Calculated properties

With DFT (PBEsol), we obtain for monoclinic Ba3In2As4 in C2/c a K_0 of 40 GPa.
Calculations on monoclinic BaSrZrS4 in P2_1/m (constrained to the BaSrTiS4 lattice) with DSH yield a computed direct gap E_g,dir of 3.893 eV.
With HSE06 hybrid DFT, we obtain for tetragonal Zr4W in I4/m (remark: without LO-TO splitting) an ω_max(Γ) of 201 cm⁻¹.
Calculations on BeMg3SeTeS2 in Cm (+1.6% uniaxial strain along [010], other dimensions held) with HSE06 hybrid DFT yield a computed direct gap E_g,dir of 3.432 eV.
Calculations on rhombohedral LaNiCuGa in R3m (uniaxial [1-100] strain of -3%) with DFT (PBEsol) yield an average DOS within approximately ±0.2 eV of the Fermi level of 0.721 states/eV per atom, a Fermi-surface average of v_F of 3.934 10⁵ m/s, an E(ε) − E(0) of 6.570 meV per atom and a uniaxial stress (tension positive) of -3.901 GPa.
Calculations on tetragonal Ti2Rh2AsP in P-4m2 (constrained to the Zr2Rh2AsP lattice) with r2SCAN meta-GGA (remark: without LO-TO splitting) yield an ω_max(Γ) of 261 cm⁻¹.
With DFT-LDA, we obtain for trigonal SrGe2S3 in P-3m1 a lowest optical phonon frequency at Γ (imaginary shown as negative) of -34.75 cm⁻¹.
With HSE06 hybrid DFT, we obtain for cubic perovskite BaSiO3 in Pm-3m a computed band gap of 3.33 eV.